Compound, Case, Method, Remark, Result
amorphous InGaZnO_x (In/Ga/Zn molar ratio 1/2/1), "O atom (bonded to 1 In and 2 Ga; 2.57 Å from the defect) at interstitial H (charge -1; as H on metal; nearest metals Zn at 1.6 Å, Ga at 1.9 Å, Ga at 3.0 Å, Ga at 3.1 Å and Ga at 3.2 Å)", r2SCAN meta-GGA, such values missed their lab check; a learned potential made the glass; usually not the lowest form at this charge, quadrupole coupling C_Q of ¹⁷O 6.39 MHz; field-gradient asymmetry η 0.46
a-InZnO (In:Zn = 1:1), "O atom (bonded to 2 In and 1 Zn at 1.90 to 2.09 Å), quenched sample no. 6, free of defects", r²SCAN with semicore states, such values missed their lab check; a learned potential made the glass, quadrupole coupling C_Q of ¹⁷O 4.95 MHz
amorphous InGaZnO_x (In/Ga/Zn molar ratio 1/4/1), "O atom (bonded to 3 Ga; 3.48 Å from the defect) at an O vacancy holding two H (charge 0; as two H on metals; the missing O was bonded to 2 Ga and 1 Zn; nearest metals Ga at 1.8 Å, Ga at 2.4 Å, Zn at 2.6 Å, Ga at 3.0 Å and Ga at 3.6 Å)", HSE06 on r²SCAN geometries, such values missed their lab check; a learned potential made the glass; includes a lasting rearrangement of the glass, quadrupole coupling C_Q of ¹⁷O 5.48 MHz
amorphous InGaZnO_x (In/Ga/Zn molar ratio 1/1/2), "O atom (bonded to 3 In and 1 Zn; 3.96 Å from the defect) at an O vacancy with one H 3.7 Å away (charge -1; as H on metal; the missing O was bonded to 2 Ga and 1 Zn; the metals nearest to the vacant site are Zn at 1.4 Å, In at 1.9 Å, Zn at 2.3 Å, Ga at 3.0 Å and Zn at 3.3 Å)", r2SCAN meta-GGA, "such values missed their lab check; a learned potential made the glass; metals trap two of the electrons, and in HSE06 such forms are almost never as stable as charge +1", quadrupole coupling C_Q of ¹⁷O -1.73 MHz; field-gradient asymmetry η 0.88
a-InGaO (In:Ga = 1:2), "O atom (bonded to 2 In and 1 Ga; 2.93 Å from the defect) at an O vacancy holding one H (charge +1; as H on metal; the missing O was bonded to 2 In and 1 Ga; nearest metals Ga at 1.9 Å, In at 2.7 Å, Ga at 3.0 Å, Ga at 3.2 Å and In at 3.2 Å)", r2SCAN meta-GGA, such values missed their lab check; a learned potential made the glass, quadrupole coupling C_Q of ¹⁷O 5.96 MHz; field-gradient asymmetry η 0.27
a-InGaO (In:Ga = 3:1), "O atom (bonded to 2 In and 1 Ga; 2.87 Å from the defect) at an O vacancy holding one H (charge +1; as H on metal; the missing O was bonded to 4 In; nearest metals In at 2.2 Å, In at 2.4 Å, In at 2.6 Å, In at 2.7 Å and Ga at 2.9 Å)", LAK on r²SCAN geometries, such values missed their lab check; a learned potential made the glass, quadrupole coupling C_Q of ¹⁷O 5.42 MHz
a-InGaO (In:Ga = 1:5), "O atom (bonded to 1 In and 2 Ga; 2.98 Å from the defect) at interstitial H (charge -1; as a hydroxyl; nearest metals Ga at 2.2 Å, Ga at 2.3 Å, In at 2.7 Å, Ga at 3.3 Å and Ga at 3.6 Å)", r2SCAN meta-GGA, "such values missed their lab check; a learned potential made the glass; the structure isn't a minimum in HSE06; it may ionize in a larger cell; metals trap two of the electrons, and in HSE06 such forms are almost never as stable as charge +1", quadrupole coupling C_Q of ¹⁷O 5.11 MHz; field-gradient asymmetry η 0.22
amorphous In-Zn oxide (In:Zn = 1:2), "O atom (bonded to 3 In; 2.99 Å from the defect) at interstitial H (charge -1; as a hydroxyl; nearest metals In at 2.4 Å, Zn at 2.5 Å, Zn at 2.5 Å, In at 2.6 Å and Zn at 3.4 Å)", HSE06 on r²SCAN geometries, "such values missed their lab check; a learned potential made the glass; it may ionize in a larger cell; metals trap two of the electrons, and in HSE06 such forms are almost never as stable as charge +1", quadrupole coupling C_Q of ¹⁷O 5.51 MHz
a-InZnO (In:Zn = 2:1), "O atom (bonded to 3 In; 2.47 Å from the defect) at an O vacancy holding one H (charge -1; as H on metal; the missing O was bonded to 4 In; nearest metals In at 1.7 Å, In at 2.4 Å, In at 2.5 Å, In at 2.5 Å and Zn at 2.8 Å)", LAK on r²SCAN geometries, "such values missed their lab check; a learned potential made the glass; it may ionize in a larger cell; metals trap two of the electrons, and in HSE06 such forms are almost never as stable as charge +1; includes a lasting rearrangement of the glass", quadrupole coupling C_Q of ¹⁷O 4.41 MHz
amorphous InGaZnO_x (In/Ga/Zn molar ratio 3/1/1), "O atom (bonded to 3 In and 1 Zn; 3.04 Å from the defect) at interstitial H (charge -1; as a hydroxyl; nearest metals Zn at 2.3 Å, In at 2.5 Å, Zn at 2.5 Å, In at 2.7 Å and In at 3.0 Å)", LAK on r²SCAN geometries, "such values missed their lab check; a learned potential made the glass; metals trap two of the electrons, and in HSE06 such forms are almost never as stable as charge +1", quadrupole coupling C_Q of ¹⁷O 1.23 MHz
amorphous InGaZnO_x (In/Ga/Zn molar ratio 4/1/1), "O atom (bonded to 1 In, 1 Ga and 2 Zn; 3.11 Å from the defect) at an O vacancy (charge +2; the missing O was bonded to 2 In, 1 Ga and 1 Zn; nearest metals Zn at 2.2 Å, Ga at 2.3 Å, In at 2.5 Å, In at 2.5 Å and Ga at 3.2 Å)", HSE06 on r²SCAN geometries, "such values missed their lab check; a learned potential made the glass; includes a lasting rearrangement of the glass; the sign means little, as η is near 1", quadrupole coupling C_Q of ¹⁷O -2.92 MHz
a-InGaO (In:Ga = 1:1), "O atom (bonded to 3 In and 1 Ga; to 2 In and 1 Ga without the defect; 2.46 Å from the defect) at an O vacancy holding one H (charge -1; as H on metal; the missing O was bonded to 3 In and 1 Ga; nearest metals Ga at 1.7 Å, In at 2.0 Å, In at 2.4 Å, In at 2.7 Å and In at 2.9 Å)", HSE06 on r²SCAN geometries, "such values missed their lab check; a learned potential made the glass; the structure isn't a minimum in HSE06; it may ionize in a larger cell; metals trap two of the electrons, and in HSE06 such forms are almost never as stable as charge +1", quadrupole coupling C_Q of ¹⁷O 2.87 MHz
amorphous InGaZnO_x (In/Ga/Zn molar ratio 2/1/1), "O atom (bonded to 3 In and 1 Zn; 3.34 Å from the defect) at interstitial H (charge +1; as a hydroxyl; nearest metals Zn at 2.5 Å, In at 2.5 Å, Ga at 2.7 Å, In at 2.7 Å and In at 2.9 Å)", HSE06 on r²SCAN geometries, such values missed their lab check; a learned potential made the glass; includes a lasting rearrangement of the glass, quadrupole coupling C_Q of ¹⁷O 3.57 MHz
a-InZnO (In:Zn = 1:5), "O atom (bonded to 4 Zn at 1.94 to 2.02 Å) (the higher in coupling of 2 such), quenched sample no. 4, free of defects", LAK on r²SCAN geometries, such values missed their lab check; a learned potential made the glass, quadrupole coupling C_Q of ¹⁷O 1.32 MHz
a-GaZnO (Ga:Zn = 1:1), "O atom (bonded to 2 Ga and 1 Zn at 1.83 to 2.18 Å), quenched sample no. 4, free of defects", r²SCAN with semicore states, such values missed their lab check; a learned potential made the glass, quadrupole coupling C_Q of ¹⁷O -5.80 MHz
am-InGaZnO4, "O atom (bonded to 1 In, 1 Ga and 2 Zn; 2.69 Å from the defect) at an O vacancy with one H 2.3 Å away (charge -1; as H on metal; the missing O was bonded to 1 In and 2 Ga; the metals nearest to the vacant site are Ga at 1.5 Å, Zn at 1.6 Å, Zn at 2.3 Å, Ga at 2.5 Å and Ga at 3.0 Å)", HSE06 on r²SCAN geometries, "such values missed their lab check; a learned potential made the glass; metals trap two of the electrons, and in HSE06 such forms are almost never as stable as charge +1", quadrupole coupling C_Q of ¹⁷O -2.41 MHz
amorphous In-Ga-Zn oxide (In:Ga:Zn = 1:3:2), "O atom (bonded to 2 Ga and 1 Zn; 3.11 Å from the defect) at an O vacancy with one H 3.9 Å away (charge -1; as H on metal; the missing O was bonded to 1 Ga and 3 Zn; the metals nearest to the vacant site are Ga at 1.6 Å, Zn at 1.6 Å, Ga at 2.0 Å, Ga at 3.2 Å and Ga at 3.3 Å)", r2SCAN meta-GGA, "such values missed their lab check; a learned potential made the glass; it may ionize in a larger cell; metals trap two of the electrons, and in HSE06 such forms are almost never as stable as charge +1", quadrupole coupling C_Q of ¹⁷O -3.57 MHz; field-gradient asymmetry η 0.57
amorphous InGaZnO_x (In/Ga/Zn molar ratio 1/3/6), "O atom (bonded to 1 Ga and 3 Zn; 2.83 Å from the defect) at an O vacancy holding one H (charge -1; as H on metal; the missing O was bonded to 1 In, 1 Ga and 2 Zn; nearest metals Zn at 1.6 Å, Zn at 1.8 Å, Ga at 2.2 Å, In at 2.3 Å and Zn at 2.6 Å)", HSE06 on r²SCAN geometries, "such values missed their lab check; a learned potential made the glass; it may ionize in a larger cell; metals trap two of the electrons, and in HSE06 such forms are almost never as stable as charge +1", quadrupole coupling C_Q of ¹⁷O 3.31 MHz
a-GaZnO (Ga:Zn = 2:1), "O atom (bonded to 2 Ga and 1 Zn; 3.87 Å from the defect) at an O vacancy holding one H (charge +1; as H on metal; the missing O was bonded to 2 Ga and 1 Zn; nearest metals Ga at 1.7 Å, Zn at 2.0 Å, Ga at 2.5 Å, Zn at 2.9 Å and Ga at 3.1 Å)", LAK on r²SCAN geometries, such values missed their lab check; a learned potential made the glass; includes a lasting rearrangement of the glass, quadrupole coupling C_Q of ¹⁷O 5.13 MHz
am-In2O3, "O atom (bonded to 3 In; 2.69 Å from the defect) at an O vacancy holding one H (charge +1; as H on metal; the missing O was bonded to 4 In; nearest metals In at 2.3 Å, In at 2.4 Å, In at 2.5 Å, In at 2.5 Å and In at 3.0 Å)", r2SCAN meta-GGA, such values missed their lab check; a learned potential made the glass, quadrupole coupling C_Q of ¹⁷O 4.94 MHz; field-gradient asymmetry η 0.70
amorphous In-Ga-Zn oxide (In:Ga:Zn = 2:1:3), "O atom (bonded to 1 In and 3 Zn; to 4 Zn without the defect; 3.55 Å from the defect) at an O vacancy (charge +2; the missing O was bonded to 1 Ga and 2 Zn; nearest metals Zn at 2.0 Å, Ga at 2.4 Å, Zn at 2.7 Å, Zn at 2.8 Å and Ga at 3.3 Å)", r2SCAN meta-GGA, such values missed their lab check; a learned potential made the glass; includes a lasting rearrangement of the glass, quadrupole coupling C_Q of ¹⁷O 3.18 MHz; field-gradient asymmetry η 0.70
amorphous InGaZnO_x (In/Ga/Zn molar ratio 3/2/1), "O atom (bonded to 1 In and 2 Ga; to 2 In and 2 Ga without the defect; 2.53 Å from the defect) at interstitial H (charge -1; as H on metal; nearest metals In at 1.8 Å, In at 1.9 Å, Ga at 2.9 Å, Ga at 3.0 Å and Ga at 3.1 Å)", r2SCAN meta-GGA, such values missed their lab check; a learned potential made the glass; usually not the lowest form at this charge; includes a lasting rearrangement of the glass, quadrupole coupling C_Q of ¹⁷O 4.48 MHz; field-gradient asymmetry η 0.66
amorphous InGaZnO_x (In/Ga/Zn molar ratio 4/2/3), "O atom (bonded to 1 In and 2 Ga; 3.19 Å from the defect) at an O vacancy (charge 0; the missing O was bonded to 2 In and 1 Zn; nearest metals In at 1.8 Å, Zn at 2.0 Å, In at 2.1 Å, In at 3.5 Å and Ga at 3.5 Å)", HSE06 on r²SCAN geometries, such values missed their lab check; a learned potential made the glass, quadrupole coupling C_Q of ¹⁷O 5.43 MHz
amorphous InGaZnO_x (In/Ga/Zn molar ratio 5/1/6), "O atom (of a hydroxyl; neighbours In at 2.23 Å (which has 6 O), In at 2.30 Å (6 O), In at 2.48 Å (6 O); H at 0.974 Å; 0.97 Å from the defect) at interstitial H (charge +1; as a hydroxyl; nearest metals In at 2.6 Å, Zn at 2.7 Å, In at 2.8 Å, In at 2.8 Å and Ga at 2.9 Å)", LAK on r²SCAN geometries, such values missed their lab check; a learned potential made the glass, quadrupole coupling C_Q of ¹⁷O -5.98 MHz; field-gradient asymmetry η 0.32